Formula & Symmetry & System & Theory & Remark & Result \\
\hline
ordered Al$_{0.25}$In$_{0.75}$ & I4/mmm & - & DFT-PBEsol & doubtful: the cell and its end members may not have kept one structure & mixing enthalpy (reference states: In and Al, both in space group I4/mmm) 107.8 meV per atom \\
chromium(II) fluoride (CrF$_2$) & P2$_1$/c & - & DFT-HSE06 & - & computed VBM–CBM gap 3.72 eV \\
WSeTe & P-3m1 & neutral Se vacancy, 24-atom cell & HSE06@PBE & - & computed largest gap near E$_F$ 0.889 eV; computed energy gap between occupied and unoccupied states 0.889 eV \\
rutile-type rhodium dioxide & - & Sb incorporated on the Rh sublattice, 1 in 8 & DFT-PBE & - & substitutional energy -1.52 eV \\